DFT results

Q: What does transition-state theory on rev-vdW-DF2//r2SCAN+rVV10 give for diethylzinc adsorbed on a full inhibitor layer of butanethiol (bound by BuSH + OH* → C4H9S* + H2O; 3.3 per nm²) on amorphous HfO2 with 6.7 OH/nm² (supercell area 1.19 nm², p_gas = 10 Pa) (remark: not checked against measurements; one patch of a glass that a learned potential made; with estimated vibrations)?
A: The log10 of the equilibrium fractional coverage by the intact molecule at 250 °C, ignoring reactions is -9.9.